First-principles data

Q: What does HSE06+SOC give for As2Te2Se (R-3m)?
A: The a-axis electrical conductivity per relaxation time σ/τ of the undoped material at room temperature is 1.9e-05 ×10¹⁸ per Ω m s and the conductivity-to-relaxation-time ratio (undoped, c direction, 300 K) is 6.2e-06 ×10¹⁸ per Ω m s.

Task: estimate the HSE06+SOC result for monoclinic BaSrPdO₃ (C2/m, No. 12).
Answer: conductivity-to-relaxation-time ratio (undoped, most conductive direction, 900 K) 0.00031 ×10¹⁸ per Ω m s, second-largest principal value of intrinsic σ/τ at 900 K 9.3e-06 ×10¹⁸ per Ω m s and lowest principal conductivity over scattering time at 900 K without doping 1.9e-06 ×10¹⁸ per Ω m s

Q: What does HSE06+SOC give for hexagonal W₂Se₃S (P-6m2, No. 187)?
A: The σ/τ at zero doping and T = 900 K is 0.071 ×10¹⁸ per Ω m s.

Task: estimate the HSE06+SOC result for GeIr2Se5 (P2/m).
Answer: σ/τ at zero doping and T = 600 K 2.8e-05 ×10¹⁸ per Ω m s

Task: estimate the r2SCAN+SOC result for hexagonal WMoSe₃S (P-6m2, No. 187) (remark: The undoped crystal's own electrons and holes change the coefficient by 10 μV/K or more up to 10¹⁸ per cm³ at 600 K and up to 10¹⁹ at 900 K, and the second set's often at heavier doping and lower temperature too. Those values, of which some even have their sign reversed, hang on the gap, and on giving electrons and holes the same relaxation time. r2SCAN usually makes a gap too narrow. HSE06 gives these bands a gap of 0.79 eV).
Answer: conductivity-to-relaxation-time ratio (undoped, c direction, 300 K) 5.3e-07 ×10¹⁸ per Ω m s and conductivity-to-relaxation-time ratio (undoped, c direction, 600 K) 0.00057 ×10¹⁸ per Ω m s

Task: estimate the HSE06+SOC result for orthorhombic NaCuZrS₃ (Cmcm, No. 63).
Answer: a-axis electrical conductivity per relaxation time σ/τ of the undoped material at 600 K 3.1e-05 ×10¹⁸ per Ω m s, conductivity-to-relaxation-time ratio (undoped, b direction, 600 K) 1e-06 ×10¹⁸ per Ω m s and conductivity-to-relaxation-time ratio (undoped, c direction, 600 K) 6.1e-06 ×10¹⁸ per Ω m s

Task: estimate the HSE06+SOC result for orthorhombic ThCr₂B₆ (Immm, No. 71).
Answer: a-axis electrical conductivity per relaxation time σ/τ of the undoped material at room temperature 400 ×10¹⁸ per Ω m s, a-axis electrical conductivity per relaxation time σ/τ of the undoped material at 600 K 400 ×10¹⁸ per Ω m s, a-axis electrical conductivity per relaxation time σ/τ of the undoped material at 900 K 390 ×10¹⁸ per Ω m s, conductivity-to-relaxation-time ratio (undoped, b direction, 300 K) 310 ×10¹⁸ per Ω m s, conductivity-to-relaxation-time ratio (undoped, b direction, 600 K) 300 ×10¹⁸ per Ω m s and conductivity-to-relaxation-time ratio (undoped, b direction, 900 K) 300 ×10¹⁸ per Ω m s

Q: What does HSE06+SOC give for tetragonal SrB₂C₂ (I4/mcm, No. 140)?
A: The a-axis electrical conductivity per relaxation time σ/τ of the undoped material at 600 K is 0.0032 ×10¹⁸ per Ω m s, the a-axis electrical conductivity per relaxation time σ/τ of the undoped material at 900 K is 0.094 ×10¹⁸ per Ω m s, the conductivity-to-relaxation-time ratio (undoped, c direction, 600 K) is 0.0016 ×10¹⁸ per Ω m s and the conductivity-to-relaxation-time ratio (undoped, c direction, 900 K) is 0.048 ×10¹⁸ per Ω m s.

Q: What does HSE06+SOC give for rhombohedral CdIn₄P₄Se (R3m, No. 160)?
A: The σ/τ at zero doping and T = 600 K is 2.1e-05 ×10¹⁸ per Ω m s.

Task: estimate the r2SCAN+SOC result for tetragonal Zr₂RuPtSb₂ (I-42d, No. 122) (remark: The undoped crystal's own electrons and holes change the coefficient by 10 μV/K or more up to 10¹⁸ per cm³ at 900 K, and the second set's often at heavier doping and lower temperature too. Those values hang on the gap, and on giving electrons and holes the same relaxation time. HSE06 gives these bands a gap of 1.59 eV).
Answer: conductivity-to-relaxation-time ratio (undoped, c direction, 600 K) 1.8e-05 ×10¹⁸ per Ω m s

Q: What does r2SCAN+SOC give for Ti3GaC2 (P63/mmc) (remark: The undoped crystal's own electrons and holes change the coefficient by 10 μV/K or more up to 10²¹ per cm³ at 300 K, up to 10²¹ at 600 K and up to 10²¹ at 900 K, and the second set's often at heavier doping and lower temperature too. Those values hang on the overlap, and on giving electrons and holes the same relaxation time. r2SCAN can close a real gap. HSE06 gives these bands no gap)?
A: The conductivity-to-relaxation-time ratio (undoped, c direction, 300 K) is 62 ×10¹⁸ per Ω m s, the conductivity-to-relaxation-time ratio (undoped, c direction, 600 K) is 66 ×10¹⁸ per Ω m s and the conductivity-to-relaxation-time ratio (undoped, c direction, 900 K) is 71 ×10¹⁸ per Ω m s.

Q: What does HSE06+SOC give for rhombohedral Cd₄ZnTe₅ (R3m, No. 160)?
A: The σ/τ at zero doping and T = 600 K is 1.1e-05 ×10¹⁸ per Ω m s.

Q: What does HSE06+SOC give for monoclinic CuAs₃O₈ (C2/m, No. 12)?
A: The σ/τ at zero doping and T = 600 K is 0.0015 ×10¹⁸ per Ω m s and the σ/τ at zero doping and T = 900 K is 0.052 ×10¹⁸ per Ω m s.